optB88-vdW//rev-vdW-DF2 run on the reaction Ru(acac)3* → Ru(CH3C(O)CHC(CH2)O)(acac)2* + H* on Ru(10-15) precovered with 10.6 B per nm², 1.69 nm² cell, acac: acetylacetonate (remark: the same calculation in rev-vdW-DF2 missed its lab check on clean surfaces' barriers; the surface itself rearranges; the search may have missed a lower arrangement of the layer) finished: energy of the activated complex relative to the reactant in the gas phase = -2.66 eV